Computed values

Task: estimate the DFT (PBEsol) result for Zr2Au2Al3Ga [Fmmm].
Answer: heat of formation -0.60 eV/atom

Q: What does PBEsol+DMFT give for Ta2CrZn [P4/mmm]?
A: The largest persistent d-electron local moment in the paramagnet is 0.079 Bohr magnetons, the maximum short-time (τ = 0) d-shell moment is 1.741 Bohr magnetons and the mass enhancement m*/m is 1.061.

Task: estimate the MACE-MPA-0 (machine-learned potential) result for MoRu3Co2 [P-6m2].
Answer: heat of formation 0.14 eV/atom

Q: What does DFT (r2SCAN) give for SnTe3 [No. 129] (initially P4/nmm) (remark: doubtful: it includes the strain energy of another functional's geometry)?
A: The heat of formation is -0.08 eV/atom.